DFT results

RbPd5 in #191 | DFT-PBE | cell volume per atom: 19.8 Å^3/atom
K2CaRuH6 in #225 | r2SCAN+rVV10 | cell volume per atom: 12.6 Å^3/atom